r2SCAN+rVV10 run on vitreous Sc2O3, reaction Sc-O + HF → Sc-F + H-O of one molecule with one Sc-O bond, reaction product at a typical 2.04 Å bond, attacked Sc 5-fold coordinated by O, leaving O bound to 4 Sc at 88°, 89° and 134° to the bond (remark: a learned potential made the glass; other bonds change too; the molecule falls apart with no barrier; the attacked bond doesn't fully break) finished: Bader charge on the attacked Sc atom = 2.04 e, AIM charge on the departing oxygen atom = -1.39 e, AIM charge on the fluorine atom from the reactant molecule = -0.82 e, q_Bader(transferred H) = 0.65 e